With DFT (PBEsol), we obtain for LaAgGa2Al in I-4m2 a density of states within about 0.2 eV of the Fermi energy of 0.255 states/eV per atom, a GH of 53.84 GPa, a Hill-averaged Young's modulus of 133.9 GPa, an elastic stiffness constant C11 of 146.0 GPa, an elastic stiffness constant C12 of 45.69 GPa and an elastic stiffness constant C13 of 61.86 GPa. With r2SCAN meta-GGA, we obtain for Ti3VRu4 in P4/mmm a density of states within about 0.2 eV of the Fermi energy of 0.517 states/eV per atom. With r2SCAN+rVV10, we obtain for LaSn in Pm-3m a density of states within about 0.2 eV of the Fermi energy of 1.305 states/eV per atom and an average Fermi velocity of 4.048 10⁵ m/s. With WC, we obtain for ordered Nb0.75Ta0.25Ti in P4/mmm a density of states within about 0.2 eV of the Fermi energy of 1.974 states/eV per atom. Calculations on Hf2In2C in R-3m (-1.5% biaxial strain in the (0001) plane) with HSE06 hybrid DFT yield a density of states within about 0.2 eV of the Fermi energy of 0.298 states/eV per atom, an E(ε) − E(0) of 7.429 meV atom⁻¹ and a direction-averaged in-plane stress σip (positive for tension) of -4.165 GPa. Calculations on SrAg6As2 in P4/mmm (at 12 GPa) with TPSS yield a density of states within about 0.2 eV of the Fermi energy of 0.345 states/eV per atom. Calculations on Ba2MgAgAl4 in C2/m (+1.6% uniaxial strain along [010]) with r2SCAN meta-GGA yield a density of states within about 0.2 eV of the Fermi energy of 0.607 states/eV per atom and a uniaxial normal stress (compression negative) of 0.999 GPa. Calculations on Mo2As3 in C2/m (+1.6% biaxial strain in the (001) plane) with DFT (PBEsol) yield a density of states within about 0.2 eV of the Fermi energy of 0.407 states/eV per atom, an E(ε) − E(0) of 7.056 meV atom⁻¹ and a direction-averaged in-plane stress σip (positive for tension) of 3.985 GPa. With r2SCAN meta-GGA, we obtain for Pt3CuAl3 in R3m a density of states within about 0.2 eV of the Fermi energy of 0.417 states/eV per atom. Calculations on Ni3CuAl6 in P3m1 (+2.25% shear strain between [1-100] and [0001]) with SOGGA yield a density of states within about 0.2 eV of the Fermi energy of 0.235 states/eV per atom, an E(ε) − E(0) of 2.013 meV atom⁻¹ and a shearing stress of 2.092 GPa. Calculations on TiPd2Ag4 in C2/m (at 20 GPa) with DFT-LDA yield a density of states within about 0.2 eV of the Fermi energy of 0.453 states/eV per atom. Calculations on PtPd3Ga4 in R3 with DFT-LDA yield a density of states within about 0.2 eV of the Fermi energy of 0.246 states/eV per atom. Calculations on Na2MoF6 in P-31m (+1.5% biaxial strain in the (10-10) plane) with DFT-LDA yield a density of states within about 0.2 eV of the Fermi energy of 0.861 states/eV per atom, a DOS spin polarization near EF of 100 % and a maximum local spin moment of 1.613 μ_B. With r2SCAN meta-GGA, we obtain for UAuCu4 in F-43m (remark: not the ground state) a density of states within about 0.2 eV of the Fermi energy of 1.315 states/eV per atom and a DOS spin polarization near EF of 60.34 %. With r2SCAN meta-GGA, we obtain for Mo4IrRhCu2 in P4/mmm a density of states within about 0.2 eV of the Fermi energy of 1.063 states/eV per atom. Calculations on ErLi2Au3 in P4/mmm (on the lattice of LaLi2Au3) with HSE06 hybrid DFT (remark: doubtful: the run may have ended in a false, metastable or unconverged electronic or spin state) yield a density of states within about 0.2 eV of the Fermi energy of 0.495 states/eV per atom, a DOS spin polarization near EF of -49.46 % and a maximum local spin moment of 2.348 μ_B.